Task: estimate the ωB97X-D3(BJ) result for the gas-phase oxidative-addition pathway from IrCl(CO)<sub>2</sub> + SiH<sub>4</sub> to IrH(SiH<sub>3</sub>)Cl(CO)<sub>2</sub>.
Answer: ΔS of reaction at 1 bar and 298 K -145.8 J/(mol K) and change in zero-point energy on reaction 7.4 kJ/mol

Task: estimate the B2GP-PLYP-D3(BJ)//ωB97X-D3(BJ) result for gaseous ReS2⁺ (triplet, cation of: rhenium disulfide) (remark: the singlet is spin-contaminated, so the true gap may differ much; a ground state's spin is unsure; spin-contaminated).
Answer: triplet-to-singlet electronic energy change -0.10 eV

Task: estimate the RPBE//r²SCAN+rVV10 result for the reaction O-Ta(NMe2)4* + H → O-Ta(NMe2)3* + HNMe2 (ligand's removal by a hydrogen atom; following O-H* + Ta(NMe2)5 → O-Ta(NMe2)4* + HNMe2; the grafted Ta is bonded to one O of the surface) on OH-terminated α-cristobalite SiO<sub>2</sub>(101), 4.9 single SiOH/nm² (1.63 nm² slab cell) (remark: not checked against measurements).
Answer: overall reaction energy at the best site found, separated reactants to separated products -2.03 eV

Task: estimate the DFT-r2SCAN result for an O atom (bonded to 2 Ga and 1 Zn; 3.71 Å from the defect) at an O vacancy holding one H (charge +1; as H on metal; the missing O was bonded to 1 In, 2 Ga and 1 Zn; nearest metals Ga at 2.0 Å, Ga at 2.0 Å, Zn at 2.1 Å, In at 2.4 Å and Zn at 3.7 Å) in low-density amorphous InGaZnO<sub>4</sub> (5.24 g/cm³) (remark: not checked against measurements; a learned potential made the glass; the structure isn't a minimum in HSE06; without the cell's charged background, about 0.2 eV higher per unit of positive charge; with the core hole its sign may differ).
Answer: ΔE<sub>B</sub>(O 1s, initial state) with respect to the pristine-film O average -0.25 eV and initial-state O 1s core-level binding energy shift relative to the same atom in the defect-free structure -0.17 eV

Q: What does PBEsol (partly with r²SCAN force constants) + T-matrix give for a substitutional Mg impurity in Si (q = -2) (remark: not checked against measurements)?
A: The resonance frequency for phonon scattering is 2.4 THz.

Q: What does r²SCAN+rVV10 give for vacancy-compensated Eu-doped Pca2₁ HfO<sub>2</sub>, Eu on 6.25% of cation sites and vacancies on 1.56% of O sites (fully relaxed (zero stress), one Hf<sub>30</sub>Eu<sub>2</sub>O<sub>63</sub> SQS realization, single ferroelectric domain, Voigt axes 1 ∥ long lattice vector and 3 ∥ P counted from fluorite) (remark: not checked against measurements)?
A: The piezoelectric charge constant d33 is -2.4 pm/V, the piezoelectric charge constant d31 is -2.2 pm/V, the piezoelectric charge constant d32 is -2.2 pm/V, the piezoelectric charge constant d15 is -2.5 pm/V, the piezoelectric charge constant d24 is 6.5 pm/V and the substrate-clamped piezoelectric response d33,f along c is -3.83 pm/V.

Task: estimate the transition-state theory on r²SCAN+rVV10 result for tricarbonyl(1,3-cyclohexadiene)ruthenium adsorbed on a full inhibitor layer of butanal (bound by butanal → C4H7O* + ½ H2; 5.6 per nm²) on bare (100) face of TiN (lateral cell area: 1.78 nm²) (remark: not checked against measurements; its electronic state is in doubt; with estimated vibrations).
Answer: Arrhenius parameter E<sub>a</sub> of molecular desorption at 250 °C 0.54 eV, log10 of the prefactor of molecular desorption in s⁻¹ at 250 °C 18.1, log10 of the first-order rate constant for molecular desorption in s⁻¹ at 150 °C 11.7 and log10 of the first-order rate constant for molecular desorption in s⁻¹ at 250 °C 12.9

Task: estimate the DFT-r2SCAN result for shear displacement of 1/2[1-10] across the (111) slip plane in SZn (F-43m) (shuffle-type slip, both in-plane axes elongated by 2%).
Answer: slip vector magnitude 3.888 Å

Task: estimate the RPBE on rescaled PBEsol geometries result for the (7 -1 1) face of Cu (Fm-3m) (vicinal to (100), no surface reconstruction) (remark: not checked against measurements).
Answer: E<sub>surf</sub> 1.28 J/m2

Q: What does HSE06 ΔSCF on r²SCAN+rVV10 geometries give for an Al atom (bonded to 3 Cl, and to O of the surface) of intact adsorbed AlCl3 on (0001)-oriented α-Al<sub>2</sub>O<sub>3</sub> with its surface hydroxylated to 15.3 bridging OH per nm² (coverage 0.73 × 10¹⁴ cm⁻²) (remark: its lab check passed, but had no case like this; its calibration, in a metal, may not carry over)?
A: The Al 2p3/2 core-electron binding energy (CEBE) from the adsorbate-free substrate's vacuum level on a scale anchored to one measured line is 79.57 eV.

Q: What does transition-state theory on ωB97M-V//r²SCAN+rVV10 give for the reaction toluidine → C7H8N* + H* (by N-H scission, opening one of the surface's Si-N bonds; toluidine = p-toluidine) on amorphous Si<sub>3</sub>N<sub>4</sub> surface with 4.3 NH<sub>2</sub> nm⁻² and 4.3 NH nm⁻² (1.16 nm² supercell, gas pressure 10 Pa) (remark: r2SCAN+rVV10 missed its lab check on sticking probabilities; its edge-sharing tetrahedra may be unusually reactive; one patch of a glass that a learned potential made; the slab has a lower form)?
A: The log10 of the site-normalized net reaction rate in s⁻¹ at 150 °C, with competing channels neglected is -10.6, the log10 of the site-normalized net reaction rate in s⁻¹ at 250 °C, with competing channels neglected is -8.9, the log10 of the site-normalized net reaction rate in s⁻¹ at 350 °C, with competing channels neglected is -7.8 and the log10 of the site-normalized net reaction rate in s⁻¹ at 450 °C, with competing channels neglected is -7.0.

Q: What does RPBE//rev-vdW-DF2 give for SiH<sub>3</sub> on the Sc/Si-terminated ScSi(010) surface (c < a < b setting) (remark: the same calculation in rev-vdW-DF2 missed its lab check)?
A: The formation energy referenced to gas-phase SiH<sub>4</sub> and H<sub>2</sub> is -0.63 eV.

Task: estimate the HISS result for a near-interface Si dangling bond with three O back-bonds at SiO<sub>2</sub>/Si(110) (d<sub>int</sub> = 4.3 Å (in a-SiO<sub>2</sub>, from interface #2)) (remark: one site in one model; one charge is only metastable; the same calculation in HSE06 missed its lab check).
Answer: ε(0/-1) − E<sub>VBM</sub>, Si 2.40 eV

Q: What does DFT-PBEsol give for Sn-doped brookite TiO<sub>2</sub> (1 Sn on Ti sites per 16 f.u.) (fully optimized at 0 GPa) (remark: the same calculation in r2SCAN+rVV10 missed its lab check; these methods wrongly put other TiO2 phases below rutile; the brookite cell's phonons weren't tested)?
A: The relative phase energy E − E(rutile) is -30.8 meV per formula unit.

Q: What does DFT-r2SCAN give for W substituting for Ni in AlNi (Pm-3m) (remark: not checked against measurements)?
A: The relative formation energy of W (most stable site = 0) under extreme Ni-rich conditions, at which a native defect forms at no energy cost is 1.48 eV, the relative formation energy of W (most stable site = 0) under extreme Al-rich conditions, at which a native defect forms at no energy cost is 0.00 eV and the E<sub>f</sub> − E<sub>f</sub>,min for W sites at mid-range chemical potentials is 0.45 eV.

Task: estimate the DFT-r2SCAN result for one N atom replacing one O atom in amorphous In-Ga oxide (In:Ga atomic ratio 1:2) (O site originally coordinated by Ga (1.82 Å) and two In (2.10 and 2.21 Å)) (remark: a learned potential made the glass; not checked against measurements, and a related check on crystals missed; one site in one model).
Answer: reaction energy ΔE for V_O (charge 0) + ½N<sub>2</sub> → filled site (charge -1) with E<sub>F</sub> at the conduction band minimum (negative if favourable) 0.23 eV and reaction energy ΔE for V_O (charge +2) + ½N<sub>2</sub> → filled site (charge -1) with E<sub>F</sub> at the conduction band minimum (negative if favourable) 0.03 eV

Q: What does ωB97X-D3(BJ) give for gaseous GaMe⁺ (doublet, cation of: methylgallium)?
A: The ZPE is 0.934 eV, the lowest vibrational frequency in the harmonic approximation is 349 cm⁻¹ and the max. harmonic vib. freq. is 3207 cm⁻¹.

Q: What does DD-PBE0 on HSE06 geometries give for an O interstitial in A-La<sub>2</sub>O<sub>3</sub> (charge +1, spin 1/2, about Ci symmetry, nucleus: La with 7 O at 2.29 to 2.73 Å, 2.58 Å from the atom with the most spin, mean of 2 alike) (remark: this charge is never the stable one; the isotropic part lacks core polarization)?
A: The A<sub>iso</sub>(¹³⁹La) is -6.83 MHz and the ¹³⁹La dipolar hyperfine term A<sub>dip</sub> (A∥ = A<sub>iso</sub> + 2A_dip) is 1.81 MHz.

Q: What does transition-state theory on rev-vdW-DF2//r²SCAN+rVV10 give for MoCl5 adsorbed on a full inhibitor layer of acetic acid (bound by AcOH → C2H3O2* + ½ H2; 7.4 per nm²), less one molecule per cell, on clean W(110) surface (lateral cell area: 1.48 nm²) (remark: not checked against measurements; each molecule is taken to wait as the bound ion; the adsorbed precursor is ionized, so this holds only at about one per cell; with estimated vibrations)?
A: The Arrhenius parameter E<sub>a</sub> of molecular desorption at 400 °C is 1.52 eV, the log10 of the first-order rate constant for molecular desorption in s⁻¹ at 250 °C is 2.1, the log10 of the first-order rate constant for molecular desorption in s⁻¹ at 400 °C is 5.4 and the log10 of the first-order rate constant for molecular desorption in s⁻¹ at 550 °C is 7.5.

Task: estimate the DFT-r2SCAN result for the threading edge dislocation (TED) in GaN (P6<sub>3</sub>mc) (Burgers vector 1/3⟨11-20⟩, line along [0001], glide plane (1-100), core structure: 5/7 ring, dipole array with cores 17 Å apart) (remark: the same calculation in HSE06 missed its lab check).
Answer: highest occupied electronic state referenced to the bulk valence band edge (bulk E<sub>g</sub> = 2.37 eV) 1.14 eV and LUMO energy above the bulk valence-band edge, with a bulk bandgap of 2.37 eV 2.21 eV

Q: What does DFT-HSE06 give for a pair made of a N interstitial defect and Ti substituting for Hf in baddeleyite-type HfO<sub>2</sub> (ground-state configuration in each charge state) (remark: not checked against measurements)?
A: The lowest of the three principal elastic dipole components, charge +1, Fermi level pinned to the VBM (positive = lattice dilation) is -8.0 eV, the intermediate principal value of the elastic dipole tensor (positive = expansive) for charge state +1, Fermi level at the VBM is -1.1 eV and the maximum eigenvalue of the elastic dipole tensor P<sub>ij</sub> for q = +1 and E<sub>F</sub> = E<sub>VBM</sub> (positive = expansive) is 1.1 eV.

Task: estimate the harmonic transition-state theory on RPBE//rev-vdW-DF2 result for fluorine transfer from adsorbed MoF<sub>4</sub> to the Si-terminated (10-11) surface of hexagonal MoSi<sub>2</sub> to form adsorbed MoF<sub>3</sub> (remark: the surface itself rearranges; a bond is so stretched that an adsorbate may be little more than its pieces).
Answer: log10 of the reverse rate constant in s⁻¹ at 300 °C, per site at unit coverages -0.4

Q: What does r²SCAN + a Boltzmann size-effect model give for SrAg2Ge2 (I4/mmm) ((100) top surface, current along [010], single crystal with fully diffuse surfaces) (remark: not checked against measurements; its bulk resistivity comes from a calculation that missed its lab check)?
A: The film resistivity ρ at t = 5 nm, T = 295 K is 31.2 uOhm cm, the film resistivity ρ at t = 10 nm, T = 295 K is 23.5 uOhm cm and the film resistivity ρ at t = 20 nm, T = 295 K is 19.3 uOhm cm.

Q: What does r²SCAN+rVV10 give for (2,4-dimethylpentadienyl)(ethylcyclopentadienyl)ruthenium adsorbed on a full inhibitor layer of butylphosphonic acid (bound by BuPO3H2 → PC4H10O3* + ½ H2; 5.7 per nm²), less one molecule per cell, on clean Ru(0001) surface (lateral cell area: 1.57 nm²) (remark: the reference layer relaxed to a lower form)?
A: The smallest separation between an C atom of the molecule and an H atom of an inhibitor is 2.69 Å, the precursor Ru height relative to the top of the undisturbed layer (highest heavy atom) is 2.1 Å and the Bader charge of the adsorbate is 0.01 e.